First-principles data

NTa₂ (space group #162), B bound to the N vacancy, energetically most favorable N site, B adjacent to 6 Ta | r2SCAN meta-GGA | nearest B–Ta separation 2.19 Å | d(B–V_N) with the vacancy at the nearest ideal N site 0.00 Å